Computed values

Crystal & Space group & System & Theory & Remark & Result \\
\hline
In$_6$NP$_4$As & #156 & - & optPBE-vdW & - & formation energy per atom -0.09 eV per atom \\
Mn$_3$Fe$_2$ & #123 & - & LDA & doubtful: it includes the strain energy of another functional's geometry & formation energy per atom 0.10 eV per atom \\
Sn$_2$PbSi & #156 & external pressure of 1.5 GPa & BEEF-vdW & - & average volume per atom 33.3 Å³/atom \\
Sr$_2$Sc & #166 & - & PET-MAD-S 1.6 (machine-learned potential) & - & compression modulus 17 GPa \\
L21 TiFe$_2$Sn & - & [001]–[110] shear strain: +5.4% & MACE-MPA-0 (machine-learned potential) & - & total energy per atom referenced to zero strain 13.24 meV/atom; σ$_{shear}$ 5.727 GPa \\
BaMgCu$_2$Al$_2$ & #164 & - & HISS+SOC & - & average volume per atom 22.0 Å³/atom \\
HfMo4Se10 & P-3m1 & on the lattice of HfSn4Se10 & r²SCAN+rVV10 & - & average nearest-neighbor distance 2.632 Å \\
BaSrBi$_2$O$_2$S$_3$ & #8 & - & r²SCAN & - & formation energy per atom -1.72 eV per atom \\
Sn2Ge4SiC & Fmm2 & +0.8% uniaxial strain along [001] & HSE06 & - & lowest ω$_{opt}$(Γ) (< 0 if imaginary) 83.77 1/cm \\
SbInTe$_2$ & #166 & - & BEEF-vdW & - & formation energy per atom -0.19 eV per atom \\
Zn$_3$InGaO$_6$ & #160 & - & r²SCAN & - & unit-cell parameter a 3.288 Å; unit cell dimension c 41.39 Å; volumetric mass density 6.127 g cm⁻³; average nearest-neighbor distance 1.971 Å \\
Li$_2$HgSnSeTe$_3$ & #8 & - & r²SCAN & - & lowest ω$_{opt}$(Γ) (< 0 if imaginary) 31.12 1/cm \\
GaAl2NP2 & Imm2 & at 4.5 GPa & PET-OMAD-S+D3(BJ) (machine-learned potential) & - & isotropic average of the lattice thermal conductivity tensor at 300 K 31.86 W m⁻¹ K⁻¹; isotopically pure lattice thermal conductivity κ$_{pure}$ at 300 K, averaged over x, y and z 32.48 W m⁻¹ K⁻¹ \\
Mg2ZnO3 & P21/m & - & HSE06 & - & formation energy per atom -2.34 eV per atom \\
NiAl$_2$ & #164 & - & PBEsol & - & phonon-limited basal-plane resistivity at 300 K 7.109 uOhm cm; ρ$_c$ (phonon-limited, 300 K) 6.950 uOhm cm; total EPC strength λ 0.264; electronic MFP λ$_e$ (T = 300 K) 14.63 nm \\
VNiIrPt & #47 & - & r²SCAN+rVV10 & - & mean density of states in a window of roughly ±0.2 eV centred on E$_F$ 0.774 states/eV per atom; average electron speed at the Fermi level 3.488 10⁵ m/s; spin polarization near E$_F$ 16.13 %; max. atomic spin moment m$_s$ 0.847 μ_B \\